Computed values

At the PBE level, GeSi2 (P-3m1) shows a frequency of the lowest Γ-point optical mode (negative values denote imaginary frequencies) of 72.47 cm-1.